At the HSEsol level, Gd2Ge2O7(1 1 0) surface (space group C2/m) (d_slab = 5.5 Å) shows a calculated E_g of 4.9 eV.
At the LDA level, Y2NiGe (space group P21/m) shows a calculated E_g of 0.0 eV.
At the HSE06 level, La5Ag4Cu(1 1 0) surface (space group P4/mmm) (d_slab = 7.8 Å) shows a calculated E_g of 0.0 eV.
According to HSE06, a (100) film of Ta4Mo (approximately 11 Å thick, {210} in cubic notation, with nickel replacing the outermost tantalum) has a calculated E_g of 0.0 eV.
According to HISS, CrAsTe(0 0 1) surface (space group P213) (d_slab = 9.4 Å) has a calculated E_g of 0.8 eV.
At the HSE06 level, Ag2GaAl4(11-20) surface (space group R-3m) (d_slab = 7.5 Å) shows a calculated E_g of 0.0 eV.
According to HSE06, ZrTiSi (space group P4/nmm) has a calculated E_g of 0.0 eV.
According to LDA, CrAl8(0 0 1) surface (space group I4/mmm) (d_slab = 7.8 Å) has a calculated E_g of 0.0 eV.
At the r2SCAN+D3(BJ) level, Sc5AuCu4 (space group P4/mmm) shows a calculated E_g of 0.0 eV.
According to r2SCAN, CdZn3Se2Te2(11-20) surface (space group P3m1) (d_slab = 8.4 Å) has a calculated E_g of 2.2 eV.
At the MVS level, HfTi2Ru2NiGa2Al (space group Amm2) shows a calculated E_g of 0.0 eV.
According to PBEsol, a (100) film of K2CdGeSe4 (~8 Å thick, indexed on the ordered crystal's axes, outermost Se replaced by S) has a calculated E_g of 1.7 eV.
At the PBEsol level, the (11-20) surface of InAl3As3Sb (space group R3m) (4.2 Å film) shows a calculated E_g of 1.6 eV.
At the r2SCAN level, a (11-20) film of NbPtCu (about 9 Å thick, with Ni for the outermost Cu) shows a calculated E_g of 0.0 eV.
According to HSE06, K2HSBr(0 1 0) surface (space group P21/m) (d_slab = 14.4 Å) has a calculated E_g of 4.1 eV.
At the HSE06 level, MgCd2S2Te (space group Cm) shows a calculated E_g of 1.0 eV.